Calculated properties

monoclinic Zr2As3PS12 (space group Pm), +1.5% shear strain between [001] and [010] by GGA-PBE => mean NN distance 2.186 angstrom, distance from zirconium to the closest atom in its first coordination shell 2.588 angstrom, longest Zr bond length in the first coordination shell 2.925 angstrom
MoS2, two-dimensional crystal, +1% biaxial strain in its plane by GGA-PBEsol => mean NN distance 2.398 angstrom, distance between the outermost atomic planes 3.098 angstrom, distance from sulfur to the closest atom in its first coordination shell 2.398 angstrom, longest S bond length in the first coordination shell 2.398 angstrom
cubic Cs2SnBr6 (space group Fm-3m), on the lattice of Cs2SnI6 by GGA-PBEsol => mean NN distance 2.958 angstrom, first-shell ⟨d⟩ at the Br site 2.634 angstrom
Sc2PbSe4 (space group Pnma), on the lattice of Sc2PbS4 by GGA-PBE => mean NN distance 2.667 angstrom, ⟨d⟩ from the Se site to its 3 NNs 2.628 angstrom
tetragonal ordered InAs0.5Sb0.5 (space group P-4m2) by GGA-PBEsol => mean NN distance 2.703 angstrom, unit-cell edge length a 4.462 angstrom, c 6.305 angstrom, ⟨d⟩ from the In site to its 4 NNs 2.733 angstrom
trigonal ordered W0.25Mo0.75S1.75Te0.25 (space group P3m1), +2% biaxial strain in the (0001) plane, other dimensions held by PBE+D3(BJ) => mean NN distance 2.445 angstrom, distance from tellurium to the closest atom in its first coordination shell 2.703 angstrom, longest Te bond length in the first coordination shell 2.703 angstrom
GaAlO3 (space group R32), on the lattice of InAlO3 by GGA-PBE => mean NN distance 2.019 angstrom, ⟨d⟩ from the Ga site to its 6 NNs 2.124 angstrom
tetragonal VTaO4 (space group P-4m2), on the lattice of LuTaO4 by GGA-PBE => mean NN distance 2.006 angstrom, ⟨d⟩ from the V site to its 4 NNs 2.037 angstrom
cubic Ag2O (space group Pn-3m), +1.5% uniaxial strain along [110], other dimensions held by GGA-PBEsol => mean NN distance 2.047 angstrom, distance from oxygen to the closest atom in its first coordination shell 2.046 angstrom, longest O bond length in the first coordination shell 2.048 angstrom
rhombohedral Ni3Au3Sn2 (space group R-3m), +3% biaxial strain in the (10-10) plane, other dimensions held by r2SCAN meta-GGA => mean NN distance 2.632 angstrom, distance from tin to the closest atom in its first coordination shell 2.539 angstrom, longest Sn bond length in the first coordination shell 2.990 angstrom
CsYCdSe3 (space group Cmcm), +2% biaxial strain in the (010) plane, other dimensions held by GGA-PBE => mean NN distance 2.882 angstrom, distance from cadmium to the closest atom in its first coordination shell 2.636 angstrom, longest Cd bond length in the first coordination shell 2.713 angstrom
orthorhombic TlInAsBr (space group Fmmm), +3% biaxial strain in the (001) plane, other dimensions held by GGA-PBE => mean NN distance 2.947 angstrom, distance from indium to the closest atom in its first coordination shell 2.681 angstrom, longest In bond length in the first coordination shell 3.100 angstrom
AuInGa4Se8 (space group F-43m), on the lattice of AuInCr4Se8 by GGA-PBEsol => mean NN distance 2.502 angstrom, ⟨d⟩ from the Ga site to its 6 NNs 2.544 angstrom
cubic Fe7Pt (space group Im-3m), on the lattice of Fe7Co by DFT-LDA => mean NN distance 2.386 angstrom, ⟨d⟩ from the Pt site to its 8 NNs 2.386 angstrom
orthorhombic IrPtSi2 (space group Pmc2_1), +1.8% shear strain between [010] and [100] by GGA-PBEsol => mean NN distance 2.402 angstrom, distance from silicon to the closest atom in its first coordination shell 2.390 angstrom, longest Si bond length in the first coordination shell 2.841 angstrom
rhombohedral LiNbO3 (space group R3c), +2% uniaxial strain along [11-20], other dimensions held by GGA-PBEsol => mean NN distance 1.922 angstrom, distance from niobium to the closest atom in its first coordination shell 1.878 angstrom, longest Nb bond length in the first coordination shell 2.138 angstrom
triclinic ordered LiAl0.25Ga0.75O2 (space group P1), +2.4% biaxial strain in the (001) plane, other dimensions held by r2SCAN meta-GGA => mean NN distance 1.870 angstrom, distance from aluminum to the closest atom in its first coordination shell 1.779 angstrom, longest Al bond length in the first coordination shell 1.786 angstrom
PdNi3Si4 (space group Pm), +1% uniaxial strain along [100], other dimensions held by GGA-PBE => mean NN distance 2.328 angstrom, distance from nickel to the closest atom in its first coordination shell 2.267 angstrom, longest Ni bond length in the first coordination shell 2.797 angstrom
MnP-type PtGe, +2% uniaxial strain along [010], other dimensions held by GGA-PBE => mean NN distance 2.516 angstrom, distance from platinum to the closest atom in its first coordination shell 2.516 angstrom, longest Pt bond length in the first coordination shell 3.064 angstrom
monoclinic Ge2Si5C5 (space group Cm), at 16 GPa by r2SCAN meta-GGA => mean NN distance 1.788 angstrom
AuZn4Al5 (space group Cm), on the lattice of AuCu4Al5 by GGA-PBEsol => mean NN distance 2.465 angstrom, first-shell ⟨d⟩ at the Zn site 2.605 angstrom
NaLiTaNbO6 (space group R3), +1.5% biaxial strain in the (0001) plane, other dimensions held by GGA-PBEsol => mean NN distance 1.979 angstrom, distance from lithium to the closest atom in its first coordination shell 2.169 angstrom, longest Li bond length in the first coordination shell 2.343 angstrom
cubic CuCl (space group F-43m), on the lattice of CuBr by GGA-PBE => mean NN distance 2.488 angstrom, ⟨d⟩ from the Cl site to its 4 NNs 2.488 angstrom
hexagonal ordered CsCdCl1.5Br1.5 (space group P-6m2), +3% biaxial strain in the (10-10) plane, other dimensions held by GGA-PBE => mean NN distance 2.963 angstrom, distance from chlorine to the closest atom in its first coordination shell 2.678 angstrom, longest Cl bond length in the first coordination shell 2.688 angstrom
cubic Ti2C, -3% biaxial strain in the (001) plane, other dimensions held by GGA-PBE => mean NN distance 2.074 angstrom, distance from titanium to the closest atom in its first coordination shell 2.074 angstrom, longest Ti bond length in the first coordination shell 2.094 angstrom
orthorhombic Ti2PdCu (space group Pmm2), on the lattice of Ti2PdAu by GGA-PBEsol => mean NN distance 2.718 angstrom, ⟨d⟩ from the Cu site to its 12 NNs 2.798 angstrom
Mn2PVS6, two-dimensional crystal by GGA-PBE => mean NN distance 2.213 angstrom, distance between the outermost atomic planes 3.098 angstrom, unit-cell edge length a 6.103 angstrom, ⟨d⟩ from the V site to its 4 NNs 2.223 angstrom
rhombohedral ordered Sc0.8In0.2N (space group R-3m), +2.25% shear strain between [0001] and [1-100] by GGA-PBEsol => mean NN distance 2.222 angstrom, distance from indium to the closest atom in its first coordination shell 2.259 angstrom, longest In bond length in the first coordination shell 2.325 angstrom
tetragonal K2PdF4 (space group I4/mmm), on the lattice of K2PtF4 by GGA-PBEsol => mean NN distance 2.227 angstrom, ⟨d⟩ from the Pd site to its 6 NNs 2.164 angstrom
Mg2TiGeO6 (space group R3), on the lattice of Mg2SnGeO6 by r2SCAN meta-GGA => mean NN distance 1.951 angstrom, ⟨d⟩ from the Ti site to its 6 NNs 2.006 angstrom
rhombohedral ordered Mg0.5Zn0.5Sn0.5Si0.5O3 (space group R3), on the lattice of MgZnGeSiO6 by GGA-PBE => mean NN distance 1.857 angstrom, ⟨d⟩ from the Sn site to its 6 NNs 2.055 angstrom
cubic BaSnO3, +1.5% uniaxial strain along [110], other dimensions held by GGA-PBEsol => mean NN distance 2.239 angstrom, distance from oxygen to the closest atom in its first coordination shell 2.062 angstrom, longest O bond length in the first coordination shell 2.077 angstrom